Simulation summary

- hydrogen-terminated InN(000-1) surface, reaction H* → H(g) (desorption of a radical) at a surface N atom, 0.75 ML H coverage, 1.30 nm² surface cell: r2SCAN+rVV10 r_N-H of the bond to be broken, before breaking 1.02 Å